K3AsSe2S2(001) (Pnma); r2SCAN; E_surf: 0.2 J m-2